Compound  Symmetry  System  Method  Remark  Three-axis-averaged transverse orbital Δρ/ρ(0) at Bℓ = 100 T nm (ℓ the mean free path) [%]  Three-axis-averaged transverse orbital Δρ/ρ(0) at Bℓ = 1000 T nm (ℓ the mean free path) [%]  Longitudinal Lorentz-force magnetoresistance Δρ/ρ0 (three-axis mean, B × mean free path = 100 T nm) [%]  Longitudinal Lorentz-force magnetoresistance Δρ/ρ0 (three-axis mean, B × mean free path = 1000 T nm) [%]
thiospinel CuZr₂S₄  -  r2SCAN structure  LAK + Boltzmann transport with a constant mean free path  not checked against measurements  0.52  18  0.049  1.2
CaNi₂P₂  I4/mmm  r2SCAN structure  LAK + Boltzmann transport with a constant mean free path  not checked against measurements  0.34  16  0.17  9.7
Zr7As4  C2/m  r2SCAN structure, axes b < c < a  r2SCAN + Boltzmann transport with a constant mean free path  not checked against measurements  4.3  92  2.5  41
LaIn₃  Pm3̄m  r2SCAN structure  r2SCAN + Boltzmann transport with a constant mean free path  not checked against measurements  2.0  42  1.5  25
La3Pt3Bi4  I-43d  r2SCAN structure  r2SCAN + Boltzmann transport with a constant mean free path  not checked against measurements; without dispersion, so weakly bound layers or chains may lie too far apart  4.4  91  2.5  25
LuMo₆Se₈ Chevrel phase  -  r2SCAN structure  r2SCAN + Boltzmann transport with a constant mean free path  not checked against measurements  1.6  41  0.74  26
PtPb₃Bi  P4₂/mnm  r2SCAN structure  r2SCAN + Boltzmann transport with a constant mean free path  not checked against measurements; without dispersion, so weakly bound layers or chains may lie too far apart  6.0  100  2.7  35
NiCo₂S₄  Fd3̄m  r2SCAN structure  HSE06 + Boltzmann transport with a constant mean free path  not checked against measurements  1.9  39  0.86  15
L12 ScIr3  Pm-3m  r2SCAN structure  PBEsol + Boltzmann transport with a constant mean free path  not checked against measurements  1.1  33  0.57  11
SrIn  Fdd2  r2SCAN structure, axes c < a < b  HSE06 + Boltzmann transport with a constant mean free path  not checked against measurements; its Fermi surface is small, so slight doping could change this greatly  4.2  150  1.4  24
YRhGa  Pnma  r2SCAN structure, axes b < a < c  HSE06 + Boltzmann transport with a constant mean free path  not checked against measurements  3.1  59  1.7  29
C14 WBe₂  P6₃/mmc  r2SCAN structure  r2SCAN + Boltzmann transport with a constant mean free path  not checked against measurements  2.9  81  1.6  29
antiperovskite Ni₃CdN  -  r2SCAN structure  LAK + Boltzmann transport with a constant mean free path  not checked against measurements  1.1  27  0.40  7.0
ScPdZn  Cmcm  r2SCAN structure, axes a < c < b  LAK + Boltzmann transport with a constant mean free path  not checked against measurements  2.3  42  1.1  20
SrHg  Pm3̄m  r2SCAN structure  HSE06 + Boltzmann transport with a constant mean free path  not checked against measurements  1.3  32  0.38  8.0
LuRhIn  Pnma  r2SCAN structure, axes b < a < c  r2SCAN+SOC + Boltzmann transport with a constant mean free path  not checked against measurements  2.6  63  1.0  20
LiMg₂Ga  Fm3̄m  r2SCAN structure  PBEsol + Boltzmann transport with a constant mean free path  not checked against measurements  2.5  78  1.4  29
ZrPtAl  P-62c  r2SCAN structure  r2SCAN + Boltzmann transport with a constant mean free path  not checked against measurements  2.1  68  1.0  22
ZrCl  R-3m  r2SCAN structure  HSE06 + Boltzmann transport with a constant mean free path  not checked against measurements; without dispersion, so weakly bound layers or chains may lie too far apart; the lattice has imaginary phonons at 295 K in one or more functionals  1.7  92  0.32  2.4
BaPd2Bi2  P21/m  r2SCAN structure, axes b < a < c  PBEsol + Boltzmann transport with a constant mean free path  not checked against measurements; without dispersion, so weakly bound layers or chains may lie too far apart  3.2  61  1.7  21
Li₂La₂Ge₃  Cmcm  r2SCAN structure, axes a < c < b  HSE06 + Boltzmann transport with a constant mean free path  not checked against measurements  11  270  4.8  45
D022 Al3Ta  I4/mmm  r2SCAN structure  LAK + Boltzmann transport with a constant mean free path  not checked against measurements  2.9  99  0.80  9.6
PdBe₅  F4̄3m  r2SCAN structure  r2SCAN+SOC + Boltzmann transport with a constant mean free path  not checked against measurements  0.96  66  0.23  4.5
CaRu2Ge2  I4/mmm  r2SCAN structure  PBEsol + Boltzmann transport with a constant mean free path  not checked against measurements  1.4  51  0.59  9.5
SrIrGe₃  I4mm  r2SCAN structure  HSE06 + Boltzmann transport with a constant mean free path  not checked against measurements  0.68  28  0.20  8.4
Cs5Cd2Tl11  Amm2  r2SCAN structure, axes a < c < b  HSE06 + Boltzmann transport with a constant mean free path  not checked against measurements  4.9  97  2.9  30
MgRh6As4  P-6m2  r2SCAN structure  HSE06 + Boltzmann transport with a constant mean free path  not checked against measurements  3.6  84  2.3  26
LuNi₂Al₃  P6/mmm  r2SCAN structure  LAK + Boltzmann transport with a constant mean free path  not checked against measurements  5.3  100  2.3  29
ZrNi₄P₂  P4₂/mnm  r2SCAN structure  PBEsol + Boltzmann transport with a constant mean free path  not checked against measurements  1.8  44  0.72  14
AuCu3-type YIn₃  -  r2SCAN structure  LAK + Boltzmann transport with a constant mean free path  not checked against measurements  1.5  37  1.2  22
Sc₂Pd  Fd3̄m  r2SCAN structure  r2SCAN + Boltzmann transport with a constant mean free path  not checked against measurements; it has a gap, or nearly one, in some functional, so may be no metal  2.0  56  1.2  24
epsilon-AuSn₂  -  r2SCAN structure, axes a < b < c  LAK + Boltzmann transport with a constant mean free path  not checked against measurements  7.2  150  3.1  36